Computed values

decomposition of surface-bound Al(CH₃)I₂ to surface-bound Al(CH₃)I and iodine adatom on Cu(111) by optB88-vdW//rev-vdW-DF2 (remark: this method puts whole depositions too far uphill; a bond is so stretched that an adsorbate may be little more than its pieces) => reaction energy (each species adsorbed separately) 0.03 eV
Pt(111) (clean surface), reaction SiMe2(NMe2)2 → C6H17N2Si* + H* (by C-H scission; SiMe2(NMe2)2 = bis(dimethylamino)dimethylsilane), surface cell area 1.07 nm² by r2SCAN+rVV10 (remark: not checked against measurements; its electronic state is in doubt) => reaction energy (from the separated reactants to the adsorbed products) -2.44 eV
SiH₂CH₂CHCH₂* → CH₂CHCH₂* + SiH₂* on Co/Si-terminated CoSi(100) by RPBE//rev-vdW-DF2 (remark: not checked against measurements) => reaction energy (each species adsorbed separately) 0.32 eV
the reaction CH3CH* → CH2CH* + H* on Mo(321) by rev-vdW-DF2 (remark: not checked against measurements) => reaction energy (each species adsorbed separately) -0.84 eV
decomposition of surface-bound CH₃C(C)CCH₂ to surface-bound CH₃C(C)CCH and hydrogen adatom on Ru(0001) by rev-vdW-DF2 (remark: not checked against measurements) => reaction energy (each species adsorbed separately) -0.32 eV
reaction Hf(Cp)* → Hf(cyclo[CCHCHCHCH])* + H* on Si-terminated HfSi(210) (axes b < c < a) by rev-vdW-DF2 (remark: this method puts whole depositions too far uphill) => reaction energy (each species adsorbed separately) 0.33 eV
a-SiO₂ with a surface OH coverage of 4.1 per nm², reaction OH* + nPrCOOH → C4H7O2* + H2O (nPrCOOH = butanoic acid), surface cell area 1.45 nm² by ωB97M-V//r2SCAN+rVV10 (remark: not checked against measurements; one patch of a glass that a learned potential made; the slab has a lower form) => reaction energy (from the separated reactants to the adsorbed products) -0.69 eV, reaction energy (from the separated reactants to the separated products) -0.15 eV, desorption energy of the gaseous product 0.54 eV
the reaction CHNH2* → CHNH* + H* on Rh(111) by rev-vdW-DF2 (remark: not checked against measurements) => reaction energy (each species adsorbed separately) -0.09 eV
Ir(111) bearing 3.9 terrace F per nm², etch step *IrF + *F → IrF2(g) (the Ir is an adatom, and takes F from the terrace), 1.02 nm² supercell by rev-vdW-DF2//r2SCAN+rVV10 (remark: not checked against measurements; the product is barely a minimum) => reaction energy (to the adsorbed products, before desorption) 0.64 eV
the reaction NH* → H* + N* on Al/Ni-terminated NiAl(110) precovered with 10.7 O per nm², 0.94 nm² cell by rev-vdW-DF2 (remark: not checked against measurements; the surface itself rearranges; the layer rearranges into a higher form than its reference, and a lower one may exist) => reaction energy (each species adsorbed separately) 0.05 eV
amorphous TiO2 with 4.1 OH per nm², reaction MoOCl4 → MoOCl3* + Cl*, 1.46 nm² cell by rev-vdW-DF2//r2SCAN+rVV10 (remark: not checked against measurements; one patch of a glass that a learned potential made) => reaction energy (from the separated reactants to the adsorbed products) -1.31 eV
reaction TiNI₃* + H* → TiNI₂* + HI* on the N/Ti-terminated TiN(100) surface by optB88-vdW//rev-vdW-DF2 (remark: this method puts whole depositions too far uphill) => reaction energy (each species adsorbed separately) 1.43 eV
the reaction Ti(N(CH3)2)3* → Ti(N(CH3)2)2* + N(CH3)2* on Si-terminated C49-TiSi2(021) (axes a < c < b) by r2SCAN+rVV10//rev-vdW-DF2 (remark: this method puts whole depositions too far uphill) => reaction energy (each species adsorbed separately) -0.63 eV
the reaction SiH3Cl* → SiH3* + Cl* on Si-terminated tetragonal MoSi2(112) precovered with 12.1 O per nm², 1.24 nm² cell by optB88-vdW//rev-vdW-DF2 (remark: not checked against measurements; the surface itself rearranges; the layer has a lower arrangement that the search missed; may include a further rebuilding of the surface) => reaction energy (each species adsorbed separately) 0.13 eV
*TaF₅ + *AlH₂ → *TaF₄ + *AlH₂F on Al-terminated Al₃Ta(110) by RPBE//rev-vdW-DF2 (remark: this method puts whole depositions too far uphill) => reaction energy (each species adsorbed separately) -0.87 eV
RhCl(CO)₂* + AlI₂* → Rh(CO)₂* + AlClI₂* on RhAl(110) (Al/Rh termination) by r2SCAN+rVV10//rev-vdW-DF2 (remark: this method puts whole depositions too far uphill; a pose with a barely broken bond is lower) => reaction energy (each species adsorbed separately) -0.73 eV
H:Si₀.₇₅Ge₀.₂₅(001)-2×1, reaction H* + H* → H2(g) (recombinative desorption) at neighbouring atoms of two dimers in one row (Si-H and Si-H), 2.41 nm² supercell by RPBE//r2SCAN+rVV10 (remark: not checked against measurements; one random arrangement of the alloy) => reaction energy (to the separated products) 2.10 eV, reaction energy (to the adsorbed products, before desorption) 2.14 eV, desorption energy of the gaseous product -0.03 eV
CH₃OH* → CH₃O* + H* on the Al-terminated Al₃Ti(110) surface by optB88-vdW//rev-vdW-DF2 (remark: not checked against measurements) => reaction energy (each species adsorbed separately) -0.97 eV
hydroxylated m-ZrO₂(-111) with 4.5 bridging OH/nm², reaction Ru(tmm)(CO)3 → Ru(tmm)(CO)2* + CO (Ru(tmm)(CO)3 = tricarbonyl(trimethylenemethane)ruthenium) at a full inhibitor layer of butanethiol (bound by BuSH + OH* → C4H9S* + H2O; 3.0 per nm²), surface cell area 1.33 nm² by optB88-vdW//r2SCAN+rVV10 (remark: not checked against measurements) => reaction energy (from the separated reactants to the adsorbed products) 0.85 eV
reaction NH* → H* + N* on Si-terminated ZrSi2(021) (axes c < a < b) by rev-vdW-DF2 (remark: not checked against measurements) => reaction energy (each species adsorbed separately) 0.07 eV
Si(100) 2×1 with both atoms of every dimer bearing one H, etch step F2(g) → F (on a further Si and a further Si) + F (on the site's own Si), with the surface's Si-Si parted (the first reaction of F2 near the Si-Ge dimer bond of (*Ge)2(*GeH)SiH; Ge in place of three of the site's Si neighbours), 1.18 nm² supercell by r2SCAN+rVV10 (remark: not checked against measurements) => reaction energy (from the separated reactants to the product) -6.14 eV
Ge(100) 2×1 with both atoms of every dimer bearing one Cl, etch step (*Ge)2(*GeCl)GeCl + H(g) → (*Ge)(*GeCl)GeHCl + *Ge• (H• breaking the Ge-Ge back bond), 1.28 nm² supercell by HSE06-D3(BJ)//r2SCAN+rVV10 (remark: not checked against measurements; its electronic state is in doubt) => reaction energy (from the separated reactants to the product) -0.90 eV
reaction CNH2* → NH2* + C* on Si-terminated TiSi(210) (axes b < c < a) by rev-vdW-DF2 (remark: not checked against measurements; the surface itself rearranges) => reaction energy (each species adsorbed separately) 0.21 eV
the reaction Co(tmeda)Cl* → Co(tmeda)* + Cl* on Si-terminated CoSi2(111), tmeda: tetramethylethylenediamine by rev-vdW-DF2 (remark: this method puts whole depositions too far uphill) => reaction energy (each species adsorbed separately) -0.38 eV
reaction AlH2(Me-amd)* → AlH(Me-amd)* + H* on Al/Ir-terminated IrAl(110), Me-amd: N,N'-dimethylacetamidinate by RPBE//rev-vdW-DF2 (remark: this method puts whole depositions too far uphill; a bond is so stretched that an adsorbate may be little more than its pieces) => reaction energy (each species adsorbed separately) -0.16 eV
reaction Ni(iPr-dad)* → Ni(CH3CH(CH3)NCHCNCH(CH3)CH3)* + H* on Si-terminated NiSi2(111), iPr-dad: 1,4-diisopropyl-1,4-diazabutadiene by rev-vdW-DF2 (remark: this method puts whole depositions too far uphill) => reaction energy (each species adsorbed separately) 0.43 eV
amorphous MoO3 with 4.1 OH per nm² (a model of molybdenum's native oxide), carrying the product of O-H* + MoO2Cl2 → O-MoO2Cl* + HCl, reaction MoO2Cl* + H2 → MoHO2* + HCl, surface cell area 1.46 nm² by optB88-vdW//r2SCAN+rVV10 (remark: not checked against measurements; one patch of a glass that a learned potential made; the precursor's own reaction is doubtful) => reaction energy (from the separated reactants to the adsorbed products) 0.95 eV, reaction energy (from the separated reactants to the separated products) 1.31 eV, reaction energy (from the separated reactants to the separated products, with the surface annealed) 1.14 eV, desorption energy of the gaseous product 0.36 eV
Al(111) bearing 0.9 terrace Br per nm², etch step *Al + *Br → AlBr(g) (the Al is an adatom, and takes Br from the terrace), 1.10 nm² supercell by r2SCAN+rVV10 (remark: not checked against measurements) => reaction energy (to the separated products) 1.19 eV, reaction energy (to the adsorbed products, before desorption) -0.26 eV, desorption energy of the gaseous product 1.45 eV, reaction energy (to the adsorbed product in its lowest form found) -0.58 eV, desorption energy of the gaseous product (from its lowest adsorbed form found) 1.77 eV
clean GaN(0001)-2×2 with Ga adatoms, reaction SiH4(g) → SiH3* + H* (dissociative adsorption; SiH3 goes to the Ga adatom and H to the Ga rest atom) at an adatom and the nearest rest atom (bare Ga and bare Ga), 1.05 nm² cell by HSE06-D3(BJ)//r2SCAN+rVV10 (remark: not checked against measurements; other bonds change too; the product isn't quite the equation's) => reaction energy (from the separated reactants to the product) -1.55 eV
reaction Ni(tmeda)Cl2* + H* → Ni(tmeda)Cl* + HCl* on Ni/Si-terminated NiSi(111), tmeda: tetramethylethylenediamine by r2SCAN+rVV10//rev-vdW-DF2 (remark: this method puts whole depositions too far uphill) => reaction energy (each species adsorbed separately) 0.16 eV
amorphous Al2O3 with 7.2 OH per nm², reaction [C6H13S]* + Mo(CO)6 → [C6H13S]Mo(CO)5* + CO at a full inhibitor layer of hexanethiol (bound by HexSH + OH* → C6H13S* + H2O; 4.5 per nm²), 1.11 nm² cell by r2SCAN+rVV10 (remark: not checked against measurements; one patch of a glass that a learned potential made; the slab has a lower form) => reaction energy (from the separated reactants to the adsorbed products) 1.20 eV, reaction energy (from the separated reactants to the separated products) 1.21 eV
W(110) (clean surface), reaction HBpin → B(pin)* + H* (HBpin = pinacolborane), surface cell area 1.13 nm² by rev-vdW-DF2//r2SCAN+rVV10 (remark: not checked against measurements) => reaction energy (from the separated reactants to the adsorbed products) -2.02 eV